DFT results

Calculations on the reaction O-[C5H13O2Si]* + Hf(NMe2)4 → O-Hf(NMe2)3* + [C5H13O2Si]NMe2 (Hf(NMe2)4 = tetrakis(dimethylamido)hafnium) at a full inhibitor layer of trimethoxy(propyl)silane (bound by Si(nPr)(OMe)3 + H* → SiC5H13O2* + CH4O; 2.0 per nm²) on native oxide of tungsten, modeled as amorphous WO3 with 4.1 OH per nm² (1.46 nm² cell, gas at 10 Pa) with transition-state theory on optB88-vdW//r2SCAN+rVV10 (remark: not checked against measurements; from a constrained structure, not a true saddle; its electronic state is in doubt; one patch of a glass that a learned potential made; with estimated vibrations) yield a log10 of the site-normalised net rate (s⁻¹) at 150 °C, parallel reactions not considered of -26.0, a log10 of the site-normalised net rate (s⁻¹) at 250 °C, parallel reactions not considered of -22.1 and a log10 of the site-normalised net rate (s⁻¹) at 350 °C, parallel reactions not considered of -19.5. Calculations on PH3 adsorbed on NH2/NH-terminated amorphous Si3N4 (4.3 NH2/nm², 4.3 NH/nm²) (1.16 nm² cell) with transition-state theory on HSE06-D3(BJ)//r2SCAN+rVV10 (remark: not checked against measurements; one patch of a glass that a learned potential made; the slab has a lower form) yield a molecular desorption activation energy from the local Arrhenius slope at 250 °C of 0.32 eV, a log10 of the molecular desorption rate constant in s⁻¹ at 150 °C of 11.1, a log10 of the molecular desorption rate constant in s⁻¹ at 250 °C of 11.8, a log10 of the molecular desorption rate constant in s⁻¹ at 350 °C of 12.3 and a log10 of the molecular desorption rate constant in s⁻¹ at 450 °C of 12.6. Calculations on HF on freestanding 1L-MoS2 (coverage 0.72 per nm², intact) with RPA@PBEsol//r2SCAN+rVV10 (remark: not checked against measurements) yield an E_ads (negative for stable adsorption) of -0.07 eV. Calculations on the aqueous cleavage of the Si-Si bond of Si(GeH3)2(OH)-SiH3 (a cluster model of SiGe) by OH⁻ (3 further explicit waters, etchant at 1 mol/L, associative path) with ωB97M-V/SMD//B3LYP-D4 (remark: this method missed its lab check) yield a largest free energy barrier at 25 °C measured from the reactants or any preceding minimum of 56.4 kJ/mol, a log10 of the pseudo-first-order Eyring rate constant per bond in s⁻¹ at 25 °C and 1 mol/L etchant of 2.9 and a log10 k_Eyring (second order, per bond, k in L mol⁻¹ s⁻¹, dilute limit, 25 °C) of 5.5.